{"formula": "delafossite CuCoO2", "sg": "R-3m", "case": "temperature: 300, mass of: Co, mass: 192.2", "xc": "Boltzmann equation in r2SCAN, with Co's mass set to 192.2", "directionally averaged κ_L at 300 K from the r2SCAN phonon BTE with one element's mass altered [W m⁻¹ K⁻¹]": 85.18, "largest principal value of the r2SCAN BTE lattice thermal conductivity tensor at 300 K with the mass of one element artificially altered [W m⁻¹ K⁻¹]": 93.17, "minimum over directions of the lattice thermal conductivity κ_l at 300 K from r2SCAN Boltzmann transport with mass substitution on one element [W m⁻¹ K⁻¹]": 69.21, "ratio of maximum to minimum directional lattice thermal conductivity at 300 K from the Boltzmann transport equation with r2SCAN and an altered atomic mass for one element": 1.35, "orientationally averaged lattice thermal conductivity κ_l at 300 K with monoisotopic elements and mass substitution on one species (Peierls–Boltzmann equation, r2SCAN) [W m⁻¹ K⁻¹]": 86.47, "average phonon linewidth-to-frequency ratio at 300 K from the r2SCAN Boltzmann transport equation with the mass of one element modified [%]": 0.78}
{"formula": "CuAu-ordered Ga₀.₅Al₀.₅N", "case": "temperature: 300, grain: 20, mass of: Al, mass: 69.7", "xc": "Boltzmann equation in r2SCAN, with Al's mass set to 69.7", "directionally averaged κ_L at 300 K from the r2SCAN phonon BTE with one element's mass altered [W m⁻¹ K⁻¹]": 225.89, "largest principal value of the r2SCAN BTE lattice thermal conductivity tensor at 300 K with the mass of one element artificially altered [W m⁻¹ K⁻¹]": 231.04, "minimum over directions of the lattice thermal conductivity κ_l at 300 K from r2SCAN Boltzmann transport with mass substitution on one element [W m⁻¹ K⁻¹]": 215.59, "ratio of maximum to minimum directional lattice thermal conductivity at 300 K from the Boltzmann transport equation with r2SCAN and an altered atomic mass for one element": 1.07, "orientationally averaged lattice thermal conductivity κ_l at 300 K with monoisotopic elements and mass substitution on one species (Peierls–Boltzmann equation, r2SCAN) [W m⁻¹ K⁻¹]": 284.71, "average phonon linewidth-to-frequency ratio at 300 K from the r2SCAN Boltzmann transport equation with the mass of one element modified [%]": 0.18}
{"formula": "behierite (TaBO₄)", "case": "temperature: 300, mass of: B, mass: 27.0", "xc": "Boltzmann equation in r2SCAN, with B's mass set to 27", "directionally averaged κ_L at 300 K from the r2SCAN phonon BTE with one element's mass altered [W m⁻¹ K⁻¹]": 40.13, "largest principal value of the r2SCAN BTE lattice thermal conductivity tensor at 300 K with the mass of one element artificially altered [W m⁻¹ K⁻¹]": 45.07, "minimum over directions of the lattice thermal conductivity κ_l at 300 K from r2SCAN Boltzmann transport with mass substitution on one element [W m⁻¹ K⁻¹]": 37.65, "ratio of maximum to minimum directional lattice thermal conductivity at 300 K from the Boltzmann transport equation with r2SCAN and an altered atomic mass for one element": 1.20, "orientationally averaged lattice thermal conductivity κ_l at 300 K with monoisotopic elements and mass substitution on one species (Peierls–Boltzmann equation, r2SCAN) [W m⁻¹ K⁻¹]": 40.37, "average phonon linewidth-to-frequency ratio at 300 K from the r2SCAN Boltzmann transport equation with the mass of one element modified [%]": 0.66}
{"formula": "trigonal LuAlTeO₆", "sg": "P312", "case": "temperature: 300, mass of: Lu, mass: 87.6", "xc": "Boltzmann equation in r2SCAN, with Lu's mass set to 87.6", "directionally averaged κ_L at 300 K from the r2SCAN phonon BTE with one element's mass altered [W m⁻¹ K⁻¹]": 14.20, "largest principal value of the r2SCAN BTE lattice thermal conductivity tensor at 300 K with the mass of one element artificially altered [W m⁻¹ K⁻¹]": 15.26, "minimum over directions of the lattice thermal conductivity κ_l at 300 K from r2SCAN Boltzmann transport with mass substitution on one element [W m⁻¹ K⁻¹]": 12.09, "ratio of maximum to minimum directional lattice thermal conductivity at 300 K from the Boltzmann transport equation with r2SCAN and an altered atomic mass for one element": 1.26, "orientationally averaged lattice thermal conductivity κ_l at 300 K with monoisotopic elements and mass substitution on one species (Peierls–Boltzmann equation, r2SCAN) [W m⁻¹ K⁻¹]": 14.35, "average phonon linewidth-to-frequency ratio at 300 K from the r2SCAN Boltzmann transport equation with the mass of one element modified [%]": 0.85}
{"formula": "tetragonal intermetallic CsMnBi", "sg": "P4/nmm", "case": "temperature: 300, mass of: Mn, mass: 130.0", "xc": "Boltzmann equation in r2SCAN+rVV10, with Mn's mass set to 130", "remark": "without scattering by spins", "directionally averaged κ_L at 300 K from the r2SCAN phonon BTE with one element's mass altered [W m⁻¹ K⁻¹]": 1.90, "largest principal value of the r2SCAN BTE lattice thermal conductivity tensor at 300 K with the mass of one element artificially altered [W m⁻¹ K⁻¹]": 2.50, "minimum over directions of the lattice thermal conductivity κ_l at 300 K from r2SCAN Boltzmann transport with mass substitution on one element [W m⁻¹ K⁻¹]": 0.71, "ratio of maximum to minimum directional lattice thermal conductivity at 300 K from the Boltzmann transport equation with r2SCAN and an altered atomic mass for one element": 3.53, "orientationally averaged lattice thermal conductivity κ_l at 300 K with monoisotopic elements and mass substitution on one species (Peierls–Boltzmann equation, r2SCAN) [W m⁻¹ K⁻¹]": 1.90, "r2SCAN phonon thermal conductivity in the a direction at 300 K from Boltzmann transport theory with one element's mass artificially altered [W m⁻¹ K⁻¹]": 2.50}
{"formula": "GaAl3O6", "sg": "R3", "case": "temperature: 300, grain: 20, mass of: Ga, mass: 27.0", "xc": "Boltzmann equation in r2SCAN, with Ga's mass set to 27", "directionally averaged κ_L at 300 K from the r2SCAN phonon BTE with one element's mass altered [W m⁻¹ K⁻¹]": 26.57, "largest principal value of the r2SCAN BTE lattice thermal conductivity tensor at 300 K with the mass of one element artificially altered [W m⁻¹ K⁻¹]": 27.37, "minimum over directions of the lattice thermal conductivity κ_l at 300 K from r2SCAN Boltzmann transport with mass substitution on one element [W m⁻¹ K⁻¹]": 26.16, "ratio of maximum to minimum directional lattice thermal conductivity at 300 K from the Boltzmann transport equation with r2SCAN and an altered atomic mass for one element": 1.05, "orientationally averaged lattice thermal conductivity κ_l at 300 K with monoisotopic elements and mass substitution on one species (Peierls–Boltzmann equation, r2SCAN) [W m⁻¹ K⁻¹]": 26.64, "average phonon linewidth-to-frequency ratio at 300 K from the r2SCAN Boltzmann transport equation with the mass of one element modified [%]": 0.89}
{"formula": "chalcopyrite BeSiN₂", "case": "temperature: 300, mass of: Si, mass: 12.0", "xc": "Boltzmann equation in r2SCAN, with Si's mass set to 12", "directionally averaged κ_L at 300 K from the r2SCAN phonon BTE with one element's mass altered [W m⁻¹ K⁻¹]": 286.44, "largest principal value of the r2SCAN BTE lattice thermal conductivity tensor at 300 K with the mass of one element artificially altered [W m⁻¹ K⁻¹]": 312.21, "minimum over directions of the lattice thermal conductivity κ_l at 300 K from r2SCAN Boltzmann transport with mass substitution on one element [W m⁻¹ K⁻¹]": 273.56, "ratio of maximum to minimum directional lattice thermal conductivity at 300 K from the Boltzmann transport equation with r2SCAN and an altered atomic mass for one element": 1.14, "orientationally averaged lattice thermal conductivity κ_l at 300 K with monoisotopic elements and mass substitution on one species (Peierls–Boltzmann equation, r2SCAN) [W m⁻¹ K⁻¹]": 293.83, "average phonon linewidth-to-frequency ratio at 300 K from the r2SCAN Boltzmann transport equation with the mass of one element modified [%]": 0.12}
{"formula": "tetragonal Zn₂SbI", "sg": "I-42d", "case": "temperature: 300, mass of: I, mass: 35.5", "xc": "Boltzmann equation in r2SCAN+rVV10, with I's mass set to 35.5", "directionally averaged κ_L at 300 K from the r2SCAN phonon BTE with one element's mass altered [W m⁻¹ K⁻¹]": 0.91, "largest principal value of the r2SCAN BTE lattice thermal conductivity tensor at 300 K with the mass of one element artificially altered [W m⁻¹ K⁻¹]": 0.97, "minimum over directions of the lattice thermal conductivity κ_l at 300 K from r2SCAN Boltzmann transport with mass substitution on one element [W m⁻¹ K⁻¹]": 0.88, "ratio of maximum to minimum directional lattice thermal conductivity at 300 K from the Boltzmann transport equation with r2SCAN and an altered atomic mass for one element": 1.10, "orientationally averaged lattice thermal conductivity κ_l at 300 K with monoisotopic elements and mass substitution on one species (Peierls–Boltzmann equation, r2SCAN) [W m⁻¹ K⁻¹]": 0.91, "average phonon linewidth-to-frequency ratio at 300 K from the r2SCAN Boltzmann transport equation with the mass of one element modified [%]": 7.74}
{"formula": "phenakite-type Be₂GeO₄", "case": "temperature: 300, mass of: Be, mass: 45.0", "xc": "Boltzmann equation in r2SCAN, with Be's mass set to 45", "directionally averaged κ_L at 300 K from the r2SCAN phonon BTE with one element's mass altered [W m⁻¹ K⁻¹]": 26.85, "largest principal value of the r2SCAN BTE lattice thermal conductivity tensor at 300 K with the mass of one element artificially altered [W m⁻¹ K⁻¹]": 37.00, "minimum over directions of the lattice thermal conductivity κ_l at 300 K from r2SCAN Boltzmann transport with mass substitution on one element [W m⁻¹ K⁻¹]": 21.77, "ratio of maximum to minimum directional lattice thermal conductivity at 300 K from the Boltzmann transport equation with r2SCAN and an altered atomic mass for one element": 1.70, "orientationally averaged lattice thermal conductivity κ_l at 300 K with monoisotopic elements and mass substitution on one species (Peierls–Boltzmann equation, r2SCAN) [W m⁻¹ K⁻¹]": 27.33, "average phonon linewidth-to-frequency ratio at 300 K from the r2SCAN Boltzmann transport equation with the mass of one element modified [%]": 0.79}
{"formula": "MgS", "sg": "F-43m", "case": "temperature: 300, mass of: S, mass: 79.0", "xc": "Boltzmann equation in r2SCAN+rVV10, with S's mass set to 79", "directionally averaged κ_L at 300 K from the r2SCAN phonon BTE with one element's mass altered [W m⁻¹ K⁻¹]": 36.17, "largest principal value of the r2SCAN BTE lattice thermal conductivity tensor at 300 K with the mass of one element artificially altered [W m⁻¹ K⁻¹]": 36.17, "minimum over directions of the lattice thermal conductivity κ_l at 300 K from r2SCAN Boltzmann transport with mass substitution on one element [W m⁻¹ K⁻¹]": 36.17, "ratio of maximum to minimum directional lattice thermal conductivity at 300 K from the Boltzmann transport equation with r2SCAN and an altered atomic mass for one element": 1.00, "orientationally averaged lattice thermal conductivity κ_l at 300 K with monoisotopic elements and mass substitution on one species (Peierls–Boltzmann equation, r2SCAN) [W m⁻¹ K⁻¹]": 38.33, "average phonon linewidth-to-frequency ratio at 300 K from the r2SCAN Boltzmann transport equation with the mass of one element modified [%]": 0.68}
{"formula": "tetragonal TaNb₂B₃O₁₂", "sg": "I4₁/amd", "case": "temperature: 300, mass of: Ta, mass: 92.9", "xc": "Boltzmann equation in r2SCAN, with Ta's mass set to 92.9", "directionally averaged κ_L at 300 K from the r2SCAN phonon BTE with one element's mass altered [W m⁻¹ K⁻¹]": 38.73, "largest principal value of the r2SCAN BTE lattice thermal conductivity tensor at 300 K with the mass of one element artificially altered [W m⁻¹ K⁻¹]": 45.70, "minimum over directions of the lattice thermal conductivity κ_l at 300 K from r2SCAN Boltzmann transport with mass substitution on one element [W m⁻¹ K⁻¹]": 35.25, "ratio of maximum to minimum directional lattice thermal conductivity at 300 K from the Boltzmann transport equation with r2SCAN and an altered atomic mass for one element": 1.30, "orientationally averaged lattice thermal conductivity κ_l at 300 K with monoisotopic elements and mass substitution on one species (Peierls–Boltzmann equation, r2SCAN) [W m⁻¹ K⁻¹]": 38.87, "average phonon linewidth-to-frequency ratio at 300 K from the r2SCAN Boltzmann transport equation with the mass of one element modified [%]": 0.63}
{"formula": "orthorhombic KAl₃GeSb₂", "sg": "Pnnm", "case": "temperature: 300, mass of: K, mass: 133.0", "xc": "Boltzmann equation in r2SCAN, with K's mass set to 133", "directionally averaged κ_L at 300 K from the r2SCAN phonon BTE with one element's mass altered [W m⁻¹ K⁻¹]": 3.34, "largest principal value of the r2SCAN BTE lattice thermal conductivity tensor at 300 K with the mass of one element artificially altered [W m⁻¹ K⁻¹]": 5.57, "minimum over directions of the lattice thermal conductivity κ_l at 300 K from r2SCAN Boltzmann transport with mass substitution on one element [W m⁻¹ K⁻¹]": 1.80, "ratio of maximum to minimum directional lattice thermal conductivity at 300 K from the Boltzmann transport equation with r2SCAN and an altered atomic mass for one element": 3.09, "orientationally averaged lattice thermal conductivity κ_l at 300 K with monoisotopic elements and mass substitution on one species (Peierls–Boltzmann equation, r2SCAN) [W m⁻¹ K⁻¹]": 3.41, "average phonon linewidth-to-frequency ratio at 300 K from the r2SCAN Boltzmann transport equation with the mass of one element modified [%]": 0.93}
{"formula": "orthorhombic intermetallic Sr₂MgBi₂", "sg": "Cmc2₁", "case": "temperature: 300, mass of: Mg, mass: 112.4", "xc": "Boltzmann equation in r2SCAN+rVV10, with Mg's mass set to 112.4", "directionally averaged κ_L at 300 K from the r2SCAN phonon BTE with one element's mass altered [W m⁻¹ K⁻¹]": 1.20, "largest principal value of the r2SCAN BTE lattice thermal conductivity tensor at 300 K with the mass of one element artificially altered [W m⁻¹ K⁻¹]": 1.59, "minimum over directions of the lattice thermal conductivity κ_l at 300 K from r2SCAN Boltzmann transport with mass substitution on one element [W m⁻¹ K⁻¹]": 0.90, "ratio of maximum to minimum directional lattice thermal conductivity at 300 K from the Boltzmann transport equation with r2SCAN and an altered atomic mass for one element": 1.77, "orientationally averaged lattice thermal conductivity κ_l at 300 K with monoisotopic elements and mass substitution on one species (Peierls–Boltzmann equation, r2SCAN) [W m⁻¹ K⁻¹]": 1.21, "average phonon linewidth-to-frequency ratio at 300 K from the r2SCAN Boltzmann transport equation with the mass of one element modified [%]": 1.92}
{"formula": "tetragonal ordered Mg₀.₅Zn₀.₅S", "sg": "P-4m2", "case": "temperature: 300, grain: 20, mass of: Zn, mass: 24.3", "xc": "Boltzmann equation in r2SCAN+rVV10, with Zn's mass set to 24.3", "directionally averaged κ_L at 300 K from the r2SCAN phonon BTE with one element's mass altered [W m⁻¹ K⁻¹]": 34.03, "largest principal value of the r2SCAN BTE lattice thermal conductivity tensor at 300 K with the mass of one element artificially altered [W m⁻¹ K⁻¹]": 35.43, "minimum over directions of the lattice thermal conductivity κ_l at 300 K from r2SCAN Boltzmann transport with mass substitution on one element [W m⁻¹ K⁻¹]": 31.23, "ratio of maximum to minimum directional lattice thermal conductivity at 300 K from the Boltzmann transport equation with r2SCAN and an altered atomic mass for one element": 1.13, "orientationally averaged lattice thermal conductivity κ_l at 300 K with monoisotopic elements and mass substitution on one species (Peierls–Boltzmann equation, r2SCAN) [W m⁻¹ K⁻¹]": 35.75, "average phonon linewidth-to-frequency ratio at 300 K from the r2SCAN Boltzmann transport equation with the mass of one element modified [%]": 0.68}
{"formula": "orthorhombic Cu₂SiTe₃", "sg": "Cmc2₁", "case": "temperature: 300, mass of: Cu, mass: 107.9", "xc": "Boltzmann equation in r2SCAN+rVV10, with Cu's mass set to 107.9", "directionally averaged κ_L at 300 K from the r2SCAN phonon BTE with one element's mass altered [W m⁻¹ K⁻¹]": 5.02, "largest principal value of the r2SCAN BTE lattice thermal conductivity tensor at 300 K with the mass of one element artificially altered [W m⁻¹ K⁻¹]": 5.21, "minimum over directions of the lattice thermal conductivity κ_l at 300 K from r2SCAN Boltzmann transport with mass substitution on one element [W m⁻¹ K⁻¹]": 4.82, "ratio of maximum to minimum directional lattice thermal conductivity at 300 K from the Boltzmann transport equation with r2SCAN and an altered atomic mass for one element": 1.08, "orientationally averaged lattice thermal conductivity κ_l at 300 K with monoisotopic elements and mass substitution on one species (Peierls–Boltzmann equation, r2SCAN) [W m⁻¹ K⁻¹]": 5.09, "average phonon linewidth-to-frequency ratio at 300 K from the r2SCAN Boltzmann transport equation with the mass of one element modified [%]": 1.60}
{"formula": "rhombohedral ScSiSe₃", "sg": "R-3", "case": "temperature: 300, mass of: Sc, mass: 209.0", "xc": "Boltzmann equation in r2SCAN+rVV10, with Sc's mass set to 209", "directionally averaged κ_L at 300 K from the r2SCAN phonon BTE with one element's mass altered [W m⁻¹ K⁻¹]": 5.75, "largest principal value of the r2SCAN BTE lattice thermal conductivity tensor at 300 K with the mass of one element artificially altered [W m⁻¹ K⁻¹]": 7.85, "minimum over directions of the lattice thermal conductivity κ_l at 300 K from r2SCAN Boltzmann transport with mass substitution on one element [W m⁻¹ K⁻¹]": 1.55, "ratio of maximum to minimum directional lattice thermal conductivity at 300 K from the Boltzmann transport equation with r2SCAN and an altered atomic mass for one element": 5.08, "orientationally averaged lattice thermal conductivity κ_l at 300 K with monoisotopic elements and mass substitution on one species (Peierls–Boltzmann equation, r2SCAN) [W m⁻¹ K⁻¹]": 5.82, "average phonon linewidth-to-frequency ratio at 300 K from the r2SCAN Boltzmann transport equation with the mass of one element modified [%]": 0.91}